DFT results

* Ru3Hf2Sb2 [R3m], (01-15)-oriented surface, Sb-terminated, with Ru and Hf beneath: r2SCAN electron work function 4.2 eV
* Mg2Sr Laves phase, (0001)-oriented surface, terminated by half a layer of Mg, with Sr beneath: r2SCAN electron work function 2.6 eV
* Al6GaAuLa2 [P4mm], (112)-oriented surface, AuGa-terminated, with La2Al4 beneath: r2SCAN electron work function 4.0 eV
* full-Heusler InNi2Sc, (100)-oriented surface, terminated by half a layer of Ni, with ScIn beneath: r2SCAN electron work function 4.2 eV
* ZrCoP [Pnma], (100) surface, ending in Zr over Co: r2SCAN electron work function 3.1 eV
* Cu4CaP2 [P42/mnm], (110)-oriented surface, terminated by 2 Cu, with 2 Cu and P beneath: r2SCAN electron work function 4.4 eV
* Co7Ge4 [P-6m2], (10-11) surface, ending in half a plane of Ge over Co: r2SCAN electron work function 4.6 eV
* Sn2Zn3Ru2 [Pnma], (101)-oriented surface, Sn-terminated, with Ru and 2 Zn beneath: r2SCAN electron work function 4.4 eV
* NiAs-type CrTe, (10-12)-oriented surface, Te-terminated, with 2 Cr beneath: r2SCAN electron work function 4.3 eV
* Al2Au4La3 [C2/m], (001)-oriented surface, Au-terminated, with Al beneath: r2SCAN electron work function 3.4 eV
* IrSnCuS4 [Imma], (100)-oriented surface, terminated by half a layer of Sn, with S beneath: r2SCAN electron work function 5.2 eV
* AlGa4Fe [I4/mcm], (001)-oriented surface, terminated by half a layer of Al, with 2 Ga beneath: r2SCAN electron work function 4.2 eV
* PtCo5S8 [F-43m], (111)-oriented surface, Co-terminated, with Co and 3 S beneath: r2SCAN electron work function 4.2 eV
* CuPdIrMg3Y3 [P-6], (10-10)-oriented surface, Mg-terminated, with Pd beneath: r2SCAN electron work function 3.5 eV
* AlCuPt2 [P4/mmm], (100)-oriented surface, PtCu-terminated, with PtAl beneath: r2SCAN electron work function 4.9 eV
* CeB2C [R-3m], (0001)-oriented surface, Ce-terminated, with Ce and B6C3 beneath: r2SCAN electron work function 2.9 eV
* Co12Hf2P7 [P-6], (11-20)-oriented surface, CoP-terminated, with P beneath: r2SCAN electron work function 4.6 eV
* Li13Sn5 [P-3m1], (10-10) surface, ending in Li4Sn2 over Li4Sn2: r2SCAN electron work function 3.5 eV
* FeCoAl [P3m1], (10-10) surface, ending in half a plane of FeAl over CoAl: r2SCAN electron work function 4.5 eV
* Ni3Cu [P-6m2], (10-10) surface, ending in Ni over 2 Ni: r2SCAN electron work function 4.7 eV
* Ru3LaB2 [P6/mmm], (11-21)-oriented surface, Ru-terminated, with LaRu2B2 beneath: r2SCAN electron work function 3.6 eV
* antiperovskite MgCo3C [Pm-3m], (110) surface, ending in half a plane of Co over MgCoC: r2SCAN electron work function 4.3 eV
* Ru3PuB2 [P6/mmm], (11-20)-oriented surface, PuRuB2-terminated, with 2 Ru beneath: r2SCAN electron work function 3.6 eV
* Fe2VB4 [Immm], (011)-oriented surface, V-terminated, with Fe beneath: r2SCAN electron work function 3.6 eV